DFT results

crystal	symmetry	case	theory	mean nearest-neighbour distance [Å]	slab thickness d between the centres of the outermost atoms [Å]	closest atom–atom distance [Å]
orthorhombic NiGe	Pnma	(010) surface, 7.0 Å film	PBE	2.347	5.221	2.333